DFT results

ZrNAt (Pmmn, orthorhombic)
functional: r2SCAN+rVV10
effective hole mass for density of states calculations: 0.78 m_e
effective DOS Nv (T = 300 K): 1.7e+19 cm^-3
energy separation between the two highest valence bands: 0.16 eV

C6H18I6N2Pb (P21/c, monoclinic)
functional: r2SCAN+rVV10
effective hole mass for density of states calculations: 0.80 m_e
effective DOS Nv (T = 300 K): 1.8e+19 cm^-3
energy separation between the two highest valence bands: 0.33 eV